Calculated properties

Within DFT (PBEsol), lanthanum-doped HfO₂, monoclinic P21/c polymorph, 18.8% cation-site substitution, 4.69% of O sites vacant as compensation (stress-free, one quasi-random Hf26La6O61 cell) is found to have a ⟨ε^S⟩, static relative permittivity of 19.8, a lowest principal low-frequency permittivity at constant strain, electronic plus ionic of 17.6, a second-largest principal static permittivity at constant strain of 20.0 and a largest principal static dielectric constant at fixed strain of 21.8.

tetragonal (P42/nmc) ZrO2 with Gd on 6.25% of the cation sites, Sc on 6.25% of the cation sites and compensating vacancies on 3.12% of the O sites (stress-free, one quasi-random Zr28Gd2Sc2O62 cell) was studied in DFT (r2SCAN) (remark: the same calculation in r2SCAN+rVV10 missed its lab check; the tetragonal cell is distorted, and is tetragonal only on average), where its ⟨ε^S⟩, static relative permittivity equals 33.1, its lowest principal low-frequency permittivity at constant strain, electronic plus ionic equals 28.5, its second-largest principal static permittivity at constant strain equals 29.4 and its largest principal static dielectric constant at fixed strain equals 41.4.

Within r²SCAN+rVV10, aluminum-doped HfO₂, monoclinic P21/c polymorph, 6.25% cation-site substitution, 1.56% of O sites vacant as compensation (stress-free, one quasi-random Hf30Al2O63 cell) is found to have a ⟨ε^S⟩, static relative permittivity of 17.0, a lowest principal low-frequency permittivity at constant strain, electronic plus ionic of 14.3, a second-largest principal static permittivity at constant strain of 17.5 and a largest principal static dielectric constant at fixed strain of 19.1.

Within DFT (PBEsol), Pca2₁ ZrO₂ with 6.25% Ge on the cation sites ((111) film at -1% biaxial strain, one quasi-random Zr30Ge2O64 cell) (remark: not checked against measurements) is found to have a ⟨ε^S⟩, static relative permittivity of 27.3, an out-of-plane static relative permittivity of the film, strain-clamped of 29.6, a mean electronic dielectric constant of 5.46, an ε_11^S (static, a = long axis) of 21.4, a static dielectric constant along b at fixed strain of 29.3 and a static dielectric constant along the polar c axis at fixed strain of 31.3.